With HSE06+rVV10 on r2SCAN+rVV10 geometries, we obtain for one Ru atom on free-standing monolayer 1H-MoS2 with two S vacancies, one in each face and as close as they can be, at 2% biaxial tension (where it lands, in a periodic sheet of 79 atoms) an absolute HOMO level on the vacuum scale, atom side of -5.91 eV and a bottom empty electronic level, measured from the vacuum level on the side where the atom sits of -4.62 eV. With rev-vdW-DF2, we obtain for an ordered monolayer of the carboxylic acid C13H26O2 (R-COOH → RCOO* + H*, R = dodecyl, H* on a surface anion) on clean α-Al2O3(0001) surface (coverage 2.56 molecules nm⁻², 1 per surface cell) (remark: this kind of calculation missed its lab check) a monolayer height, measured from the uncoated surface's highest atom to the molecules' highest atom with H omitted of 10.5 Å. Calculations on the gas-phase reaction MoH2Cp2 + Si(OH)4 → MoH2(OSi(OH)3)Cp + CpH (second reactant: a molecular model of a silanol, in a model with no Si-H; surface modeled: silica) with ωB97M-V//ωB97X-D3(BJ) (remark: not checked against measurements) yield a 298 K reaction enthalpy of 137.0 kJ mol⁻¹, a reaction Gibbs free energy (T = 100 °C, p = 1 bar) of 124.8 kJ mol⁻¹, a reaction Gibbs free energy (T = 200 °C, p = 1 bar) of 122.5 kJ mol⁻¹, a reaction Gibbs free energy (T = 300 °C, p = 1 bar) of 120.4 kJ mol⁻¹ and a reaction Gibbs free energy (T = 400 °C, p = 1 bar) of 118.5 kJ mol⁻¹. With PBE0-D3(BJ)//ωB97X-D3(BJ), we obtain for gaseous CoOF2 (name: difluorooxocobalt) (remark: the doublet is spin-contaminated, so the true gap may differ much) a ΔE_elec (doublet − quartet) of 0.53 eV. Calculations on the surface step N2H4* + O* → NH2NH* + OH* on an Mo(110) slab carrying 6.2 preadsorbed O atoms per nm² (slab area 1.12 × 10⁻¹⁴ cm² per cell) with harmonic transition-state theory on RPBE//rev-vdW-DF2 yield a log10 k_fwd (s⁻¹ per site, unit coverages) at 200 °C of 5.5, a log10 k_fwd (s⁻¹ per site, unit coverages) at 300 °C of 6.7, a log10 k_fwd (s⁻¹ per site, unit coverages) at 400 °C of 7.7 and a log10 of the reverse rate constant in s⁻¹ at 300 °C, per site at unit coverages of 2.3. With HISS, we obtain for interstitial F in amorphous Ga-Zn oxide (Ga:Zn = 2:1) (at a site where it rests at charge -1 as a fluoride ion, with F bonded to Ga at 1.93 Å, Ga at 1.99 Å, Fermi level at the conduction band minimum, against ½F2) (remark: a learned potential made the glass; not checked against measurements; one site in one model) an energy of formation for charge state -1 of -4.10 eV. With CCSD(T)//ωB97X-D3(BJ), we obtain for the dissociative (e,2e) ionization of gas-phase V(SiH3)Cl3 to SiH3⁺ and neutral VCl3 (remark: not checked against measurements; some of this molecule's thresholds have a large triples correction) a thermodynamic threshold (T = 0 K) of 9.65 eV. With HSE06 hybrid DFT, we obtain for the F_O substitution in the TaN(001)/amorphous Al2O3/TaN(001) sandwich (2.0 Å from the outermost electrode layer at interface 1, site with 2 Al + 1 Ta nearest neighbours, areal density 8.0×10¹³ cm⁻²) (remark: one site in one model; not checked against measurements) an E_f(E_F,electrode) relative to molecular F2 and molecular O2 of 0.70 eV. Calculations on a 4-layer stack of BN in Ab Ca Ab Ba stacking (stacking listed bottom to top, anions in uppercase) with r2SCAN+rVV10 (remark: not checked against measurements) yield a VB maximum position w.r.t. the vacuum above the slab (at 0.95 of the Γ→K segment) of -6.014 eV, a VBM weight on layer 1 from the bottom of 13 %, a VBM weight on layer 2 from the bottom of 77 %, a VBM weight on layer 3 from the bottom of 8 %, a VBM weight on layer 4 from the bottom of 2 % and an E_C(M) − E_vac,top of -1.156 eV. With ωB97M-V/SMD//B3LYP-D4, we obtain for the aqueous cleavage of the Si-O bond of SiF-O at a corner of the cube Si8O12, whose other corners bear H (a cluster model of SiO2) by water (pure water, 3 explicit water molecules added, via the associative pathway) (remark: this method missed its lab check) a ΔG‡ component at 25 °C from the electronic energy in vacuum of 24.4 kJ mol⁻¹, a continuum solvation contribution to ΔG‡ at 25 °C of -7.4 kJ mol⁻¹, a ZPE correction to the activation free energy at 25 °C of -1.8 kJ mol⁻¹, a ΔH‡_thermal (25 °C, excl. ZPE) of -1.3 kJ mol⁻¹ and an entropy term (-TΔS) of the free energy barrier at 25 °C of 49.4 kJ mol⁻¹. Calculations on an N dangling bond (backed by two Si) near the interface of nitrided SiO2 on Si(001) (1.9 Å into the amorphous SiO2 from interface 2, total charge -1, reaction: N-H + H in a bond of the channel → bare N + H2) with HSE06 + transition-state theory with a kT/h prefactor (remark: one path at one site in one model; the bonds that change differ from those named; not checked against measurements) yield a lg(k_f/s⁻¹), ZPE-corrected, at 125 °C of -0.9 and a lg(k_f/s⁻¹), ZPE-corrected, at 400 °C of 5.0. Calculations on an H atom (neighbours Zn at 1.69 Å (which has 3 O), In at 2.05 Å (5 O); nearest O at 2.74 and 2.84 Å) at an O vacancy holding one H (charge +1; as H on metal; the missing O was bonded to 3 In and 1 Zn; nearest metals Zn at 2.1 Å, In at 2.1 Å, In at 2.6 Å, In at 3.1 Å and In at 3.2 Å) in a-InZnO (In:Zn = 1:2) with HSE06 on r2SCAN geometries (remark: such values missed their lab check, which had only other elements; a learned potential made the glass) yield a ²H quadrupolar coupling constant (C_Q) of 0.056 MHz and an electric field gradient asymmetry parameter of 0.03.